Computed values

compound	symmetry	functional	elastic constant (C44) [GPa]	elastic constant (C55) [GPa]	elastic constant (C66) [GPa]	elastic constant (C15) [GPa]	elastic constant (C25) [GPa]	elastic constant (C35) [GPa]
MgCa<sub>5</sub>S<sub>6</sub>	C2/m	DFT (r2SCAN)	47.6	48.4	42.6	-7.6	6.8	-0.3